Computed values

Within HSE06 on r2SCAN geometries, an In atom (bonded to 6 O at 2.06 to 2.60 Å) in InGaZnO4 (amorphous, low density, 5.53 g/cm³) (defect-free, melt-quenched sample 2) (remark: such values missed their lab check, which had only other elements; a learned potential made the glass) is found to have a ¹¹⁵In NMR quadrupolar coupling parameter C_Q of -175 MHz.
Within HSE06 on r2SCAN geometries, an In atom (bonded to 6 O at 2.09 to 2.28 Å) in amorphous phase of In-Ga-Zn-O with 3:1:2 cation stoichiometry (defect-free, melt-quenched sample 3) (remark: such values missed their lab check, which had only other elements; a learned potential made the glass) is found to have a ¹¹⁵In NMR quadrupolar coupling parameter C_Q of -153 MHz.